Computed values

Pd2Ni3In3 (space group P-62m) by r2SCAN meta-GGA -> density of states within about 0.2 eV of the Fermi level 0.446 states/eV per atom
Ta2NbVC3 (space group Cm) by mTASK -> density of states within about 0.2 eV of the Fermi level 0.398 states/eV per atom
La3Cu (space group Imm2) by DFT (PBEsol) -> density of states within about 0.2 eV of the Fermi level 1.062 states/eV per atom, mean Fermi velocity 2.660 10⁵ m/s, energy relative to the Cmcm structure 46.19 meV/atom
iron monosilicide (space group Pm-3m), -1% uniaxial strain along [001] by HSE06 hybrid DFT -> density of states within about 0.2 eV of the Fermi level 0.047 states/eV per atom, energy relative to the unstrained cell 1.678 meV/atom, uniaxial stress, positive in tension -5.457 GPa
TiPt2S2Se4 (space group P-3m1), -1% biaxial strain in the (0001) plane by vdW-DF3-opt2 -> density of states within about 0.2 eV of the Fermi level 0.282 states/eV per atom
Mn2Pt3Ni5 (space group P4/mmm) by r2SCAN meta-GGA -> density of states within about 0.2 eV of the Fermi level 0.714 states/eV per atom, spin polarisation near the Fermi level -48.42 %, largest spin moment on one atom 3.671 μB
Pt5Ag3 (space group Amm2), +1% biaxial strain in the (001) plane by optPBE-vdW -> density of states within about 0.2 eV of the Fermi level 0.825 states/eV per atom
Ta2Ru4CoNi (space group P4/mmm) by LDA+SOC -> density of states within about 0.2 eV of the Fermi level 1.042 states/eV per atom
FeCo5Li2 (space group I4/mmm), -0.8% uniaxial strain along [100] by r2SCAN meta-GGA -> density of states within about 0.2 eV of the Fermi level 0.786 states/eV per atom, spin polarisation near the Fermi level -70.50 %, largest spin moment on one atom 2.737 μB
MnFeCoNi5 (space group Amm2) by HSE06 hybrid DFT -> density of states within about 0.2 eV of the Fermi level 0.197 states/eV per atom, spin polarisation near the Fermi level -2.86 %, largest spin moment on one atom 3.903 μB
B5N2Sb3 (space group Cm) by r2SCAN meta-GGA -> density of states within about 0.2 eV of the Fermi level 0.092 states/eV per atom
L12 Pt3Ag, -0.5% uniaxial strain along [110] by DFT-LDA (remark: doubtful) -> density of states within about 0.2 eV of the Fermi level 0.948 states/eV per atom
TiV2CrC4 (space group R3m), +1.5% biaxial strain in the (0001) plane by DFT (PBEsol) -> density of states within about 0.2 eV of the Fermi level 0.563 states/eV per atom, energy relative to the unstrained cell 7.612 meV/atom, mean in-plane stress, positive in tension 8.761 GPa
Hf2Mn3Ir (space group R-3m), spins parallel by DFT-LDA -> density of states within about 0.2 eV of the Fermi level 1.439 states/eV per atom, largest spin moment on one atom 0.000 μB
HfMnTe4 (space group P-3m1) by rev-vdW-DF2 -> density of states within about 0.2 eV of the Fermi level 0.525 states/eV per atom, spin polarisation near the Fermi level -30.38 %, largest spin moment on one atom 2.935 μB
YZnSn2 (space group P4/nmm), +1.2% uniaxial strain along [100] by DFT (PBEsol) -> density of states within about 0.2 eV of the Fermi level 0.412 states/eV per atom, energy relative to the unstrained cell 0.880 meV/atom, uniaxial stress, positive in tension 1.111 GPa
TiAgAl3 (space group P3m1) by DFT (PBEsol) -> density of states within about 0.2 eV of the Fermi level 0.636 states/eV per atom
MnVSe3 (space group P21/m), +2.25% biaxial strain in the (001) plane by r2SCAN+rVV10 -> density of states within about 0.2 eV of the Fermi level 0.363 states/eV per atom, largest spin moment on one atom 3.845 μB, energy relative to the unstrained cell 5.021 meV/atom, mean in-plane stress, positive in tension 1.679 GPa
ZrNbSi2Bi2 (space group P4mm), -1.2% uniaxial strain along [001] by vdW-DF-cx (remark: doubtful) -> density of states within about 0.2 eV of the Fermi level 0.320 states/eV per atom
Rh8Cu (space group I4/mmm), at 4 GPa by r2SCAN meta-GGA -> density of states within about 0.2 eV of the Fermi level 1.607 states/eV per atom
PdCu2Al3 (space group P4/mmm), -0.8% biaxial strain in the (001) plane by HSE12 -> density of states within about 0.2 eV of the Fermi level 0.147 states/eV per atom
CaNi3Si2 (space group P6/mmm), +1% biaxial strain in the (10-10) plane by OFR2 -> density of states within about 0.2 eV of the Fermi level 0.626 states/eV per atom
Al3NAs2 (space group P-3m1) by HSEsol -> density of states within about 0.2 eV of the Fermi level 0.200 states/eV per atom
CdHfNbC (space group P2/m) by optB88-vdW -> density of states within about 0.2 eV of the Fermi level 0.582 states/eV per atom